Computed values

CeRu2P2 in I4/mmm, (100) surface, 6.0 Å film | r²SCAN (remark: doubtful: the cell's symmetry or starting geometry may have kept it from a lower structure) | work function: 4.11 eV
Nb3W2Mo in P4mm, (110) surface, 9.0 Å film | PBEsol | work function: 4.57 eV